crystal	symmetry	method	result
orthorhombic Ba$_{2}$Sb$_{2}$O$_{5}$	#62	r2SCAN	electron density-of-states effective mass 2.7 m₀; N$_{c}$ at room temperature 1.1e+20 per cm³; gap to the next-higher conduction band 0.00 eV; m$_{h}$ 1.7 m₀; valence-band density-of-states effective mass 4.0 m₀; N$_{V}$ (300 K) 2e+20 per cm³
P	P2/m	r2SCAN+rVV10	occupation n_3p per P atom 3.3; mean energy of the filled phosphorus 3p states measured from the valence band edge -4.46 eV
monoclinic InAu$_{3}$Ag	#11	r2SCAN	E$_{f}$ -0.11 eV per atom
triclinic BaAsO$_{3}$	#1	r2SCAN	Pugh's ratio B/G 1.74; longitudinal sound velocity v$_{L}$ 3.21 km/s; speed of sound (transverse waves) 1.83 km/s; average elastic wave velocity v$_{m}$ 2.03 km/s; Debye characteristic temperature 229 K; κ$_{min}$ 0.55 W/(m·K)